According to r²SCAN, the (1 0 0) face of Ta₃Mo in P4/nmm, tetragonal (9.7 Å slab) has a surface energy per unit area of 3.15 J/m².
At the LAK level, the (0 1 0) face of GaAl₄P₄As in Cm, monoclinic (7.8 Å slab) (remark: doubtful: it includes the strain energy of another functional's geometry) shows a surface energy per unit area of 0.99 J/m².